First-principles data

Q: What does GGA-PBE give for fluorite-type MgF2 ([110] axis strained uniaxially by -2%)?
A: The energy difference ΔE with respect to the unstrained lattice is 0.474 meV per atom and the uniaxial normal stress (compression negative) is -0.665 GPa.

Task: estimate the r²SCAN result for Th3Al2 [P4/mbm, tetragonal] (-1.5% equibiaxial strain in (001)).
Answer: out-of-plane strain normal to (001) 2.212 %

Task: estimate the PET-OMAD-S (machine-learned potential) result for Ca2Pb3SnSb2 [P-4m2, tetragonal] ([110], [001] shear strain component = +1.5%).
Answer: energy difference ΔE with respect to the unstrained lattice 0.398 meV per atom and shear stress component 0.312 GPa

Task: estimate the GGA-PBEsol result for LaLuGa2S6 [P4/mmm, tetragonal].
Answer: V/N 20.3 Å3/atom